* amorphous SiOC (9 at.% C, no H, modeled as Si42C10O64), one Ar atom, at the migration bottleneck of one glass model, inside a ring with 10 Si, 1 C and 9 O members, centred 2.33 Å from the nearest atom before gas insertion, tightest contact 2.57 Å from guest Ar to host O: rev-vdW-DF2 on r2SCAN+rVV10 geometries (remark: not checked against measurements; the glass is a bond-switching model) percolation barrier for permeation through the glass, measured from the free gas 1.07 eV, percolation barrier for diffusion through the glass, measured from the deepest site 1.34 eV